crystal, space group, case, method, remark, computed band gap [eV], lab value
ordered In0.5Al0.5P, No. 156, P3m1 atomic arrangement with 17% mixed pairs, HSE06, -, 1.79, "In0.5Al0.5P (alloy, F-43m): smallest direct gap 2.61 eV (film, 6e+17 carriers per cm³, p-type cladding layer in laser structure, photoreflectance)"
GeSb2S4, -, freestanding sheet, HSE06, "doubtful: the step to a band edge, which was taken from another method's bands, may not hold here", 0.52, -
WMo3O12, -, "sheet, +2% biaxial strain in its plane", HSE06@PBE, -, 3.47, -
Bi2Ni2TiSr, No. 160, -, vdW-DF-cx, -, 0.00, -